monoclinic W2AgYO8 [P2/c] by DFT-r2SCAN → computed energy band gap 2.23 eV
triclinic Ge2B2O5 [P1] by DFT-HSE06 → computed energy band gap 4.36 eV
triclinic AsI3F6 [P-1] by DFT-HSE06 → computed energy band gap 2.32 eV
orthorhombic Te2SO4F6 [P2_12_12_1] by DFT-HSE06 → computed energy band gap 5.67 eV
cubic Cu3Ti3N [Fd-3m] by DFT-r2SCAN → computed energy band gap 0.00 eV
orthorhombic bismuth oxide [Fdd2] by DFT-HSE06 → computed energy band gap 2.93 eV [experimental value: Bi2O3 (α, monoclinic, P21/c): band gap 2.8 eV]
monoclinic Cd2MgBr6 [C2/m] by DFT-HSE06 → computed energy band gap 4.23 eV
CaSi2 [I41/amd] by DFT-r2SCAN → computed energy band gap 0.00 eV [experimental value: band gap 0 eV (α-ThSi2 type, a metal, no gap)]